r2SCAN meta-GGA predicts that a Zn atom (bonded to 4 O; 3.50 Å from the defect) at an O vacancy holding one H (charge -1; as H on metal; the missing O was bonded to 3 Ga; nearest metals Ga at 1.9 Å, Ga at 2.4 Å, Ga at 2.5 Å, Ga at 2.7 Å and Zn at 3.4 Å) in amorphous InGaZnO4 (cooled at 3 K/ps) (remark: not checked against measurements; a learned potential made the glass; it may ionize in a larger cell; metals trap two of the electrons, and in HSE06 such forms are almost never as stable as charge +1; without the cell's charged background, about 0.2 eV higher per unit of positive charge; with the core hole its sign may differ) has an initial-state Zn 1s binding-energy shift (relative to its element's mean in the defect-free film) of 0.51 eV and an initial-state Zn 1s binding-energy shift (relative to the same atom without the defect) of 0.17 eV.